Calculated properties

Formula	Symmetry	Functional	Result
C12H15Br3	P-1	r²SCAN+rVV10	energy separation ΔE to the next valence band 0.19 eV
Ac(OH)2Br	P21/m	HSE	theoretical minimum vertical gap between the valence and conduction bands 5.77 eV; theoretical band gap in the presence of spin-orbit coupling 5.58 eV; theoretical min. direct gap (incl. SOC) 5.58 eV